Simulation summary

trigonal ZnBi2O6 (11-20) surface (space group P-31m), 10.9-Å-thick slab / GGA-PBEsol / specific surface energy: 0.85 J m-2
rhombohedral Na2YAgI6 (space group R3), neutral Na_i defect, periodic cell with 30 atoms / r²SCAN (remark: doubtful: the moment doesn't fit the electron count, so bands are partly filled on this k-mesh) / computed largest gap near EF: 3.048 eV / computed electronic gap between occupied and empty levels: 0.000 eV
AlSiP3 (space group Pnma), (100) surface, 5.9 Å film / GGA-PBEsol (remark: doubtful: the cells may differ in a second way, such as a distortion that only some of them made, so their differences needn't come from the stated change) / electron affinity (EA): 4.09 eV
rhombohedral Sr2AuN (11-20) surface (space group R3m), 3.8-Å-thick slab / PET-OMat-S (machine-learned potential) / specific surface energy: 0.42 J m-2
Cr3Co, (001)-oriented slab, ~8 Å slab cut parallel to {110} of the cubic parent structure, with Cu occupying the outermost Co sites / vdW-DF2 (remark: doubtful) / electronic density of states near the Fermi level (within about 0.2 eV): 1.120 states/eV per atom / spin polarisation near the Fermi level: 28.92 % / highest spin moment of any atom: 1.789 μB
tetragonal Ti2TaSn (space group P4/mmm) / r2SCAN+rVV10 / electronic density of states near the Fermi level (within about 0.2 eV): 0.635 states/eV per atom / avg. Fermi velocity vF: 3.867 10⁵ m/s
tetragonal Hf2NbSb (space group P4/mmm) / r²SCAN / lattice parameter along the a axis: 3.635 Å / c: 6.247 Å
W2MoAl (space group P42/mmc), Zn substituting for Al, 1 in 8 / HSE / substitution energy: 1.12 eV
Na2RhF6 (space group P-31m), neutral Na interstitial, 27-atom cell / r²SCAN / maximum atomic displacement in the host lattice: 1.881 Å
Zr4TaNb3N8 (space group Amm2), neutral Nb vacancy (site 1 of 3), 32-atom cell / GGA-PBEsol / electronic density of states near the Fermi level (within about 0.4 eV): 0.372 states/eV per atom
tetragonal ScHf4Rh5 (space group P4/mmm) / GGA-PBEsol / formation energy: -0.86 eV atom⁻¹
monoclinic Cu2CdSiS2Te2 (space group C2), I_Te defect, 1-in-8 replacement / r²SCAN / lattice parameter along the a axis: 12.31 Å / lattice parameter b: 5.836 Å / c: 5.802 Å / mean distance between the dopant and its 4 nearest neighbours: 2.824 Å / relative variation of the volume per atom: 1.339 %
cubic Cu3AsS4 (space group P-43m), Si_Cu defect, 1-in-12 replacement / LDA (remark: doubtful: it includes the strain energy of another functional's geometry) / substitution energy: -0.38 eV
cubic platinum digermanide (111) surface (space group Fm-3m), 10.4-Å-thick slab / optB88-vdW / E_vac − EF: 4.49 eV
Pd7Au2 (space group P-31m), neutral Pd-on-Au antisite, 27-atom cell / r²SCAN / electronic density of states near the Fermi level (within about 0.4 eV): 1.458 states/eV per atom
Zr4Ag3 (space group I4/mmm) / EAM (force field) / Hill shear modulus: 25.30 GPa / aggregate Young's modulus Y (VRH): 70.61 GPa / elastic constant C11: 120.4 GPa / elastic constant C12: 105.2 GPa / elastic constant C13: 110.4 GPa / elastic constant C33: 119.5 GPa